Calculated properties

Q: What does r2SCAN give for YSc2MgCu4 (R-3m, rhombohedral)?
A: The nearest-neighbour Mg–Cu distance is 2.62 angstrom, the nearest-neighbour Sc–Cu distance is 2.74 angstrom and the nearest-neighbour Y–Cu distance is 2.91 angstrom.

Q: What does r2SCAN+rVV10 give for Ag2HgGeTeS3 (Cm, monoclinic)?
A: The stiffness coefficient c11 is 87.3 GPa, the stiffness coefficient c12 is 27.8 GPa, the stiffness coefficient c13 is 45.4 GPa, the stiffness coefficient c22 is 69.5 GPa, the stiffness coefficient c23 is 39.0 GPa and the stiffness coefficient c33 is 61.6 GPa.